Relaxed structures from a DFT study of interstitial O near the interface of amorphous HfO2 on amorphous Al2O3

They can include metastable forms and reference structures, such as a clean host or a free molecule. Learned potentials proposed many of the starting structures, and made any amorphous part.

A periodic cell (Al52Hf40O159, charge -1, net moment 1 μB), relaxed in HSE06:
251
Lattice="11 0 0 0 11 0 0 0 23.3476" pbc="T T T"
Al 3.297 7.172 -0.001
O 0.758 4.525 0.151
Hf 0.043 6.558 0.241
Hf 1.179 9.515 0.332
Hf 4.702 2.308 0.428
O 2.4 0.188 0.514
O 9.676 3.073 0.51
O 3.754 5.466 0.512
O 7.139 7.26 0.613
Hf 8.171 1.838 0.786
Hf 4.521 9.998 0.951
O 1.741 7.611 1.147
Hf 8.07 8.947 1.073
O 10.052 8.228 1.156
O 4.419 7.829 1.311
O 8.593 10.984 1.468
O 7.465 4.979 1.589
O 1.006 1.959 1.682
O 6.319 9.828 1.785
Hf 5.344 5.821 1.851
O 4.39 1.154 1.988
O 5.059 3.76 1.954
O 10.177 5.639 2.008
Hf 0.079 3.785 2.155
O 0.869 9.87 2.341
O 7.045 1.753 2.589
O 3.419 9.935 2.609
Hf 2.357 0.731 2.747
Hf 2.893 7.997 3.045
O 1.625 4.423 3.082
Hf 10.655 8.355 3.157
O 8.445 9.033 3.159
Hf 8.431 5.265 3.327
O 3.891 6.272 3.299
Hf 7.402 10.896 3.364
O 9.55 3.492 3.539
O 6.603 6.459 3.495
Hf 5.305 2.635 3.662
O 1.177 7.212 3.693
O 3.499 1.829 4.133
O 9.424 6.962 4.186
O 7.101 3.959 4.339
O 1.28 0.855 4.445
O 8.981 0.571 4.474
O 4.532 4.238 4.606
Hf 2.624 5.156 4.627
Hf 7.478 7.927 4.738
O 6.37 9.739 4.704
O 3.255 8.542 4.912
O 10.764 9.162 4.986
O 6.477 1.554 5.141
Hf 8.406 2.511 5.068
Hf 10.783 0.113 5.494
O 1.924 3.516 5.59
Hf 5.74 5.546 5.655
O 7.766 6.037 5.757
O 5.779 7.576 5.863
Hf 4.662 9.276 6.008
O 4.195 0.257 6.075
Hf 2.647 1.623 6.099
O 1.343 6.056 6.057
Hf 10.532 7.189 6.118
O 10.292 2.075 6.189
O 10.078 5.102 6.163
O 8.578 8.6 6.238
O 3.828 5.87 6.454
O 1.423 0.018 6.828
O 8.127 3.181 6.92
O 4.368 2.807 6.991
Hf 0.658 4.132 7.04
Hf 5.67 1.228 7.191
O 0.938 8.205 7.322
O 9.918 10.618 7.407
O 7.752 0.817 7.518
O 6.299 5.007 7.533
Hf 8.453 5.117 7.513
Hf 7.952 9.827 7.613
Hf 2.572 6.947 7.672
O 5.908 10.109 7.662
O 1.617 2.418 7.834
O 3.726 8.686 7.82
O 9.61 6.938 7.895
Hf 9.445 1.804 8.107
O 10.085 3.808 8.435
O 1.53 5.325 8.418
Hf 0.655 9.935 8.377
O 3.9 0.786 8.65
Hf 4.898 4.019 8.623
O 6.025 2.349 8.918
O 4.147 5.885 9.279
O 0.008 0.798 9.373
O 8.431 9.256 9.401
Hf 4.307 9.922 9.404
Hf 2.232 1.641 9.611
O 8.421 5.483 9.562
O 3.208 3.498 9.688
O 2.156 10.342 9.717
O 2.28 7.291 9.917
Hf 9.472 7.309 9.947
O 0.036 8.662 9.923
O 8.917 2.178 10.019
O 5.821 8.455 9.988
Hf 2.222 5.222 10.317
O 5.875 10.94 10.394
O 0.818 3.784 10.556
Hf 9.621 4.077 10.575
O 5.624 3.971 10.77
Hf 4.57 7.133 10.836
Hf 5.605 1.881 10.865
Hf 7.258 9.602 11.079
O 3.729 1.457 11.236
O 10.496 6.048 11.16
O 3.669 8.951 11.208
Hf 10.199 0.856 11.316
Hf 1.553 8.88 11.359
O 8.367 7.889 11.509
O 1.306 1.425 11.564
O 8.243 0.277 11.768
O 8.223 4.352 12.033
Al 6.512 4.732 12.045
O 3.312 5.907 11.984
O 6.16 6.478 12.004
O 10.22 2.71 12.14
O 10.993 10.105 12.099
Al 0.931 3.154 12.224
Al 2.754 1.157 12.72
O 6.448 2.055 12.689
O 1.254 7.417 12.74
Al 10.818 6.272 13.026
Al 7.478 7.307 12.989
O 6.812 9.079 13.003
O 0.788 4.742 13.072
O 2.128 10.426 13.222
Al 8.105 1.315 13.332
O 2.275 2.82 13.373
O 8.953 6.288 13.518
O 4.261 0.59 13.634
Al 2.805 6.575 13.585
O 9.821 0.726 13.652
O 6.554 4.548 13.833
Al 0.315 10.634 13.874
Al 8.339 4.528 13.967
O 3.564 8.18 13.991
Al 5.611 1.527 14.182
O 8.612 2.788 14.284
Al 3.576 9.993 14.276
O 6.998 0.458 14.518
O 4.425 5.864 14.474
Al 1.54 4.038 14.667
Al 6.79 9.699 14.666
O 6.712 7.322 14.767
O 0.842 1.136 14.904
Al 10.216 2.104 14.894
O 0.025 6.517 14.9
Al 4.88 7.522 15.044
Al 5.394 4.584 15.13
O 2.098 5.755 15.055
O 10.744 9.564 15.163
O 10.851 3.757 15.31
O 5.152 9.484 15.338
O 5.22 2.767 15.395
O 8.159 9.201 15.647
O 8.424 5.19 15.767
O 3.074 10.816 15.78
Al 2.165 1.323 16.042
O 2.411 3.148 15.978
Al 8.066 7.373 16
O 9.622 1.184 16.289
Al 10.288 5.324 16.291
Al 10.998 8.339 16.43
Al 9.328 10.386 16.351
O 9.688 7.178 16.65
O 4.207 7.314 16.69
Al 2.331 6.269 16.794
O 5.864 4.846 16.87
Al 4.302 10.325 17.029
O 1.592 7.912 17.127
Al 5.529 2.379 17.162
O 7.267 2.829 17.346
Al 7.688 4.63 17.302
O 0.754 5.515 17.298
O 5.341 0.697 17.381
O 7.172 7.199 17.53
Al 8.528 1.636 17.552
O 10.416 9.731 17.591
O 8.024 10.966 17.63
O 2.493 1.537 17.748
Al 2.545 3.373 17.759
O 9.615 4.417 17.912
O 3.207 5.13 17.872
Al 5.468 7.627 17.87
O 5.428 9.339 18.08
O 2.901 10.081 18.207
O 4.427 3.135 18.418
Al 4.919 4.941 18.438
Al 2.042 8.665 18.662
Al 6.801 10.294 18.665
O 1.175 3.538 18.917
Al 0.164 5.03 18.941
O 7.609 5.133 19.03
O 9.135 2.067 19.119
O 5.2 6.546 19.195
Al 7.961 7.005 19.243
Al 10.675 10.388 19.206
Al 2.65 0.518 19.26
O 7.598 8.91 19.487
O 0.831 0.654 19.561
Al 8.835 3.865 19.562
O 9.646 6.918 19.608
O 0.637 8.998 19.69
O 1.086 6.261 19.922
O 3.014 7.95 19.932
O 6.682 0.458 20.089
Al 0.975 2.335 20.193
O 2.732 2.011 20.289
O 5.367 4.421 20.272
Al 3.971 3.217 20.382
O 9.435 10.798 20.372
Al 8.258 1.294 20.507
O 10.294 4.198 20.532
Al 10.975 7.558 20.462
O 3.764 10.668 20.535
Al 2.663 6.328 20.745
O 7.846 3.062 20.845
Al 5.682 6.094 20.978
O 7.19 7.013 20.957
O 2.986 4.556 21.101
Al 3.951 8.912 21.126
Al 5.271 0.326 21.25
Al 7.216 8.747 21.185
O 5.056 2.261 21.43
O 5.633 9.4 21.546
Al 6.39 3.506 21.625
O 4.293 6.992 21.704
O 0.49 2.424 21.921
Al 9.526 10.634 22.11
O 0.065 8.088 22.177
O 8.468 1.023 22.291
Al 10.377 3.875 22.347
O 6.39 5.115 22.403
O 1.926 6.356 22.405
O 8.365 9.321 22.419
O 9.438 5.532 22.72
O 3.106 8.988 22.774
Al 2.507 4.588 22.877
O 0.049 10.945 22.884
O 5.173 0.417 23.029
O 2.836 2.832 23.225
Al 1.365 1.592 23.287
O 6.63 2.745 23.286
Al 7.774 5.725 23.334

A periodic cell (Al52Hf40O159, charge -2), relaxed in HSE06:
251
Lattice="11 0 0 0 11 0 0 0 23.3476" pbc="T T T"
Al 3.296 7.186 0.009
O 0.755 4.547 0.145
Hf 0.032 6.582 0.253
Hf 1.198 9.526 0.316
Hf 4.707 2.333 0.433
O 2.424 0.198 0.515
O 9.681 3.096 0.502
O 3.752 5.482 0.517
O 7.083 7.3 0.635
Hf 8.184 1.844 0.785
Hf 4.5 10.012 0.955
Hf 8.037 8.988 1.088
O 1.734 7.636 1.158
O 9.991 8.215 1.166
O 4.405 7.847 1.322
O 8.576 10.994 1.48
O 7.462 5.023 1.555
O 1 1.963 1.673
Hf 5.347 5.856 1.842
O 6.28 9.858 1.832
O 5.064 3.786 1.945
O 4.385 1.177 1.997
O 10.173 5.636 2
Hf 0.071 3.791 2.137
O 0.83 9.902 2.314
O 7.032 1.772 2.567
O 3.391 9.94 2.616
Hf 2.343 0.744 2.745
O 1.621 4.455 3.045
Hf 2.858 8.006 3.07
Hf 10.608 8.432 3.151
O 8.396 9.061 3.176
Hf 8.42 5.272 3.283
O 3.866 6.285 3.303
Hf 7.334 10.923 3.408
O 9.528 3.484 3.49
O 6.582 6.467 3.492
Hf 5.284 2.632 3.639
O 1.109 7.271 3.688
O 3.465 1.845 4.114
O 9.37 6.972 4.154
O 7.086 3.981 4.308
O 8.961 0.591 4.442
O 1.255 0.84 4.44
O 4.511 4.228 4.604
Hf 2.616 5.128 4.617
Hf 7.432 7.932 4.739
O 6.398 9.757 4.824
O 3.192 8.535 4.948
Hf 8.373 2.526 5.019
O 10.694 9.203 4.984
O 6.457 1.533 5.058
Hf 10.729 0.15 5.488
O 1.9 3.47 5.526
Hf 5.684 5.543 5.665
O 7.698 6.058 5.796
O 5.727 7.579 5.858
O 4.195 0.22 5.965
O 1.268 6.021 6.014
Hf 10.458 7.138 6.048
Hf 2.634 1.584 6.087
O 10 5.053 6.065
Hf 4.575 9.232 6.11
O 10.243 2.105 6.18
O 8.565 8.535 6.253
O 3.773 5.902 6.403
O 1.363 10.995 6.816
O 8.056 3.172 6.868
Hf 0.596 4.059 6.945
O 4.314 2.787 6.979
Hf 5.571 1.175 7.213
O 0.845 8.18 7.287
O 9.825 10.626 7.391
O 7.64 0.809 7.461
O 6.207 4.933 7.525
Hf 8.384 5.085 7.466
Hf 7.86 9.82 7.542
Hf 2.46 6.912 7.629
O 5.819 10.076 7.732
O 1.588 2.383 7.773
O 9.623 6.841 7.854
O 3.651 8.631 7.904
Hf 9.302 1.83 8.116
O 1.695 5.1 8.279
Hf 0.561 9.903 8.31
O 3.74 0.629 8.418
O 10.079 3.829 8.383
Hf 4.835 3.942 8.66
O 5.778 2.225 8.997
O 8.261 9.159 9.311
O 10.923 0.821 9.36
O 4.128 5.853 9.354
Hf 2.195 1.507 9.501
O 8.253 5.521 9.495
Hf 4.266 9.958 9.54
O 8.43 2.498 9.719
O 1.864 7.111 9.732
O 2.014 10.246 9.709
O 3.165 3.354 9.787
Hf 9.299 7.321 9.839
O 10.805 8.844 9.976
O 5.777 8.464 10.123
Hf 2.175 5.121 10.25
Hf 9.467 4.056 10.443
O 5.943 10.953 10.466
O 0.646 3.926 10.656
O 5.623 3.951 10.844
O 3.679 0.969 10.946
Hf 4.68 7.008 10.911
O 10.37 6.128 11.008
Hf 5.527 1.866 11.061
O 3.508 8.699 11.078
Hf 7.306 9.636 11.134
Hf 1.482 8.523 11.211
Hf 10.619 0.361 11.373
O 1.357 1.529 11.49
O 8.312 7.864 11.507
O 8.63 0.112 11.639
O 9.975 2.45 11.743
O 3.193 5.883 11.925
O 8.3 4.462 12.091
Al 6.562 4.643 12.126
O 6.194 6.392 12.114
Al 0.625 3.104 12.239
O 0.429 9.867 12.37
O 6.969 2.02 12.509
Al 2.895 1.392 12.613
Al 8.696 1.69 12.835
Al 10.631 6.195 12.763
O 1.122 7.197 12.759
O 4.566 1.951 12.996
Al 7.485 7.335 13.037
O 6.846 9.097 13.065
O 0.227 4.608 13.211
O 1.996 2.908 13.38
O 2.546 10.864 13.364
O 10.304 0.892 13.494
O 9.009 6.372 13.594
Al 2.761 6.495 13.592
O 3.62 8.038 13.836
O 6.609 4.328 13.912
Al 8.444 4.555 14.027
Al 5.955 1.886 14.075
O 8.901 2.846 14.197
Al 0.597 10.548 14.19
O 4.398 5.731 14.44
O 6.795 0.501 14.645
Al 3.227 9.739 14.552
Al 1.462 4.05 14.734
Al 6.679 9.797 14.714
O 6.755 7.16 14.755
Al 10.357 2.052 15.031
O 1.947 5.784 15.039
Al 4.908 7.426 14.965
O 1.601 9.285 15.115
O 10.254 9.728 15.069
Al 5.405 4.546 15.21
O 0.896 1.072 15.284
O 5.045 9.339 15.316
O 5.336 2.766 15.549
O 10.906 3.723 15.572
O 3.551 0.18 15.711
O 8.493 5.155 15.821
O 7.929 9.173 15.814
Al 8.244 7.36 15.9
O 2.517 3.254 15.991
Al 2.383 1.43 16.07
O 10.053 7.142 16.129
O 9.461 1.195 16.247
Al 0.257 8.634 16.19
Al 9.202 10.371 16.375
Al 10.297 5.242 16.466
O 4.286 7.197 16.633
Al 2.337 6.271 16.811
O 5.883 4.941 16.922
Al 4.443 10.364 17.02
O 1.614 7.848 17.23
Al 5.601 2.335 17.277
Al 7.659 4.791 17.393
O 0.803 5.466 17.363
O 7.303 2.915 17.491
O 7.399 7.055 17.492
O 10.487 9.778 17.521
Al 8.539 1.672 17.61
O 5.493 0.654 17.704
Al 5.621 7.555 17.739
O 2.619 1.617 17.787
Al 2.571 3.442 17.79
O 8.093 10.99 17.78
O 9.624 4.525 18.025
O 3.222 5.179 17.966
O 5.513 9.261 17.961
O 2.964 10.106 18.116
O 4.477 3.175 18.461
Al 4.938 4.98 18.486
Al 2.109 8.69 18.652
Al 6.738 10.355 18.662
O 1.206 3.538 18.979
Al 0.209 5.031 19.029
Al 2.72 0.526 19.228
O 9.216 2.1 19.16
O 7.62 5.166 19.167
O 5.348 6.602 19.176
Al 10.714 10.4 19.151
Al 7.964 7.04 19.321
O 0.889 0.654 19.512
O 7.504 8.901 19.494
Al 8.837 3.883 19.612
O 9.651 7.067 19.624
O 0.712 9.053 19.693
O 3.052 7.951 19.933
O 1.075 6.29 19.982
O 6.73 0.429 20.187
Al 1.026 2.292 20.206
O 2.772 1.982 20.335
O 5.345 4.471 20.305
Al 3.975 3.233 20.396
O 9.495 10.784 20.367
Al 8.307 1.284 20.519
Al 0.008 7.638 20.466
O 3.821 10.647 20.496
O 10.283 4.269 20.575
Al 2.67 6.342 20.759
O 7.844 3.044 20.855
Al 5.722 6.129 20.988
O 2.969 4.563 21.114
O 7.237 7.049 21.073
Al 3.981 8.902 21.132
Al 7.215 8.797 21.21
Al 5.286 0.339 21.277
O 5.068 2.284 21.442
Al 6.399 3.519 21.634
O 5.632 9.405 21.635
O 4.308 6.996 21.708
O 0.499 2.438 21.912
Al 9.575 10.63 22.105
O 0.094 8.159 22.201
O 8.54 1.035 22.3
Al 10.388 3.897 22.352
O 6.391 5.124 22.412
O 1.931 6.382 22.42
O 8.377 9.354 22.438
O 9.437 5.585 22.732
O 3.109 8.997 22.77
Al 2.505 4.603 22.885
O 0.089 10.986 22.886
O 5.164 0.44 23.048
O 2.835 2.846 23.238
Al 1.363 1.59 23.28
O 6.643 2.745 23.288
Al 7.761 5.802 23.3

A periodic cell (Al52Hf40O158), relaxed in r2SCAN:
250
Lattice="11 0 0 0 11 0 0 0 23.3476" pbc="T T T"
Al 3.296 7.205 0.041
O 0.753 4.559 0.15
Hf 0.027 6.593 0.279
Hf 1.2 9.547 0.335
O 2.43 0.207 0.522
Hf 4.702 2.338 0.453
O 9.671 3.114 0.514
O 3.751 5.497 0.534
O 7.054 7.298 0.652
Hf 8.171 1.87 0.836
Hf 4.495 10.035 1.012
Hf 8.011 8.992 1.133
O 1.715 7.651 1.188
O 9.949 8.206 1.18
O 4.4 7.865 1.355
O 8.558 10.994 1.477
O 7.469 5.003 1.556
O 0.992 1.967 1.671
Hf 5.354 5.867 1.857
O 6.252 9.855 1.944
O 4.388 1.169 2.009
O 5.059 3.789 1.956
O 10.173 5.637 2
Hf 0.07 3.786 2.139
O 0.798 9.927 2.314
O 7.032 1.774 2.605
O 3.362 9.945 2.659
Hf 2.33 0.756 2.759
O 1.637 4.45 3.031
Hf 2.857 7.996 3.11
Hf 10.612 8.429 3.151
O 8.387 9.065 3.217
Hf 8.423 5.258 3.285
O 3.878 6.282 3.332
O 9.522 3.459 3.47
O 6.597 6.466 3.494
Hf 7.321 10.927 3.482
Hf 5.278 2.629 3.649
O 1.102 7.256 3.719
O 3.467 1.834 4.129
O 9.373 6.947 4.143
O 7.079 3.981 4.323
O 8.975 0.601 4.437
O 1.25 0.85 4.446
O 4.504 4.211 4.625
Hf 2.608 5.1 4.62
Hf 7.461 7.901 4.765
Hf 8.378 2.535 5.016
O 3.178 8.521 4.989
O 10.702 9.203 4.974
O 6.447 1.515 5.061
O 6.581 9.793 5.087
Hf 10.73 0.136 5.475
O 1.889 3.441 5.524
Hf 5.675 5.526 5.68
O 7.686 6.04 5.824
O 5.71 7.569 5.833
O 4.191 0.186 5.967
O 9.962 4.968 6.001
O 1.259 5.967 6.019
Hf 10.46 7.079 6.016
Hf 2.628 1.564 6.099
O 10.247 2.103 6.184
Hf 4.556 9.202 6.17
O 8.66 8.426 6.271
O 3.766 5.866 6.442
O 1.364 10.97 6.816
O 8.013 3.123 6.881
Hf 0.553 4.014 6.925
O 4.288 2.762 6.973
Hf 5.566 1.156 7.197
O 0.83 8.148 7.276
O 7.618 0.774 7.442
Hf 7.819 9.782 7.411
O 9.807 10.609 7.372
Hf 8.369 5.032 7.473
O 6.185 4.916 7.554
Hf 2.438 6.862 7.642
O 1.572 2.366 7.778
O 9.687 6.705 7.839
O 5.776 10.066 7.797
O 3.619 8.601 7.926
Hf 9.283 1.774 8.084
O 1.583 5.096 8.314
Hf 0.552 9.865 8.281
O 3.696 0.625 8.442
O 10.041 3.769 8.378
Hf 4.776 3.927 8.644
O 5.763 2.208 8.984
O 8.251 9.058 9.172
O 10.92 0.808 9.345
O 4.024 5.834 9.315
Hf 2.145 1.509 9.515
O 8.275 5.445 9.516
Hf 4.232 9.925 9.52
O 1.839 7.137 9.744
O 2.006 10.196 9.718
O 8.449 2.376 9.756
O 3.099 3.36 9.803
Hf 9.374 7.247 9.783
O 10.767 8.865 9.978
O 5.745 8.398 10.07
Hf 2.058 5.117 10.265
Hf 9.442 3.947 10.448
O 5.898 10.909 10.482
O 0.598 3.779 10.613
O 5.551 3.955 10.798
Hf 4.657 6.939 10.87
O 3.631 0.994 10.978
Hf 5.506 1.831 11.01
O 10.507 6.086 10.968
Hf 7.307 9.542 10.96
O 3.523 8.678 11.149
Hf 1.473 8.548 11.186
Hf 10.499 0.376 11.3
O 8.322 7.755 11.396
O 8.542 0.057 11.629
O 1.3 1.438 11.568
O 9.939 2.365 11.879
O 3.143 5.921 11.941
O 8.323 4.507 12.109
Al 6.566 4.56 12.068
O 6.177 6.33 12.094
Al 0.622 3.056 12.231
O 0.397 9.929 12.342
O 6.968 2.211 12.374
Al 2.892 1.376 12.62
Al 10.658 6.195 12.739
O 1.099 7.269 12.814
Al 7.515 7.284 12.942
O 6.966 9.057 12.921
Al 8.533 1.492 12.998
O 4.606 1.757 13.072
O 0.288 4.604 13.18
O 2.063 2.921 13.333
O 2.496 10.809 13.459
O 9.049 6.387 13.602
Al 2.718 6.558 13.596
O 10.11 0.726 13.658
O 6.552 4.225 13.897
Al 6.063 2.067 14.005
Al 8.434 4.534 14.002
Al 0.596 10.704 14.03
O 3.443 8.14 14.057
O 7.168 0.65 14.291
O 8.86 2.828 14.25
O 4.409 5.815 14.42
Al 3.648 9.885 14.41
Al 6.94 9.91 14.467
Al 1.491 4.051 14.688
O 6.789 7.157 14.69
Al 4.968 7.499 14.924
Al 10.338 2.077 15.03
O 1.945 5.791 15.036
O 5.307 9.451 14.958
O 0.96 1.17 15.141
Al 5.361 4.574 15.199
O 10.96 9.612 15.257
O 5.333 2.752 15.547
O 8.229 9.235 15.523
O 10.934 3.733 15.551
O 3.471 0.01 15.796
O 8.473 5.135 15.79
Al 8.223 7.345 15.815
O 2.553 3.261 15.972
Al 2.396 1.441 16.056
O 9.977 7.082 16.208
O 9.641 1.181 16.35
Al 9.301 10.403 16.39
Al 10.284 5.19 16.462
Al 0.07 8.435 16.539
O 4.352 7.345 16.586
Al 2.325 6.291 16.771
O 5.883 4.943 16.906
O 1.673 7.955 17.153
Al 5.594 2.409 17.291
Al 4.323 10.503 17.268
Al 7.662 4.731 17.35
O 0.768 5.576 17.356
O 7.392 7.202 17.429
O 7.321 2.903 17.451
O 8.018 0.002 17.631
Al 8.561 1.671 17.615
Al 5.639 7.642 17.736
O 10.322 9.668 17.662
O 5.449 0.753 17.761
O 2.64 1.601 17.776
Al 2.614 3.455 17.782
O 3.237 5.238 17.896
O 5.494 9.356 17.931
O 9.637 4.463 17.996
O 2.872 10.148 18.233
O 4.447 3.232 18.457
Al 4.943 5.042 18.486
Al 2.101 8.681 18.71
Al 6.759 10.395 18.672
O 1.219 3.586 18.92
Al 0.21 5.08 19.021
O 7.635 5.197 19.088
O 9.195 2.086 19.178
O 5.367 6.662 19.155
Al 10.683 10.414 19.247
Al 2.649 0.582 19.322
Al 7.976 7.07 19.268
O 0.825 0.717 19.52
O 9.686 7.034 19.549
O 7.527 8.942 19.471
Al 8.841 3.901 19.604
O 0.697 9.053 19.716
O 3.08 7.966 19.945
O 1.102 6.329 19.97
O 6.733 0.473 20.173
Al 0.959 2.39 20.205
O 2.719 2.056 20.343
O 5.346 4.515 20.292
Al 3.967 3.27 20.418
O 9.451 10.79 20.422
O 10.32 4.257 20.547
Al 10.986 7.628 20.497
O 3.791 10.701 20.541
Al 8.294 1.321 20.569
Al 2.681 6.368 20.797
O 7.849 3.098 20.863
Al 5.734 6.166 20.999
O 7.266 7.066 21.025
O 2.964 4.592 21.127
Al 7.235 8.812 21.202
Al 3.983 8.932 21.165
Al 5.294 0.362 21.295
O 5.067 2.303 21.437
O 5.646 9.433 21.578
Al 6.397 3.545 21.659
O 4.32 7.019 21.726
O 0.473 2.457 21.925
O 0.063 8.165 22.21
Al 9.537 10.652 22.175
O 8.51 1.067 22.334
Al 10.377 3.916 22.369
O 6.396 5.156 22.411
O 1.929 6.41 22.438
O 8.352 9.36 22.47
O 9.436 5.591 22.712
O 3.115 9.009 22.791
O 0.088 0.002 22.89
Al 2.502 4.616 22.91
O 5.193 0.436 23.071
O 2.834 2.852 23.237
Al 1.357 1.594 23.278
O 6.635 2.767 23.303
Al 7.767 5.807 23.322
